Calculated properties

## monoclinic ZrO2 (P21/c), C on O's site next to Hf on Zr's site, charge +3, spin 1/2, on the O site with 3 Zr at a mean 2.09 Å, about C1 symmetry, nucleus: Zr with 6 O at 2.06 to 2.21 Å and 1 C at 2.33 Å, 2.33 Å from the atom with the most spin
PBEsol on HSE06 geometries results
quadrupole interaction constant eQV_zz/h for zirconium-91: 36.7 MHz
integrated spin magnetization in the atom's Voronoi volume: 0.115 electrons

## ordered Hf0.5Zr0.5O2 (Pc, no. 7), magnesium-on-hafnium substitution next to a nitrogen-on-oxygen substitution, polar orthorhombic phase, Hf and Zr in alternate (001) planes, charge +2, spin 1/2, on the O site with 2 Hf and 1 Zr at a mean 2.11 Å, about C1 symmetry, nucleus: Zr with 7 O at 2.09 to 2.29 Å, 3.02 Å from the atom with the most spin
DD-PBE0 on HSE06 geometries results
quadrupole interaction constant eQV_zz/h for zirconium-91: -32.6 MHz
integrated spin magnetization in the atom's Voronoi volume: 0.011 electrons